DFT results

* phosphorus at the sigma-3 (110) CSL twist boundary of body-centred cubic Mo, most stable site, one solute atom per 0.84 nm²: r2SCAN distance from the P solute to the nearest Mo atom 2.57 Å, Q_Bader(P solute) -1.06 e, V_Vor(P solute) 15.2 Å3
* P at the coincidence interface of Mo(110) with β-Si3N4(0001), most stable site, one solute atom per 1.05 nm², matched at 15:2 surface cells, rotated by 19.5°, Si3N4 strained by 3.6% and 1.5%: r2SCAN (remark: an idealized interface, with no sites tried inside the Si3N4) distance from the P solute to the nearest Mo atom 2.49 Å, distance from the P solute to the nearest N atom 3.22 Å, Q_Bader(P solute) -0.94 e, local magnetic moment of the P solute from Hirshfeld analysis 0.00 Bohr magnetons, V_Vor(P solute) 17.0 Å3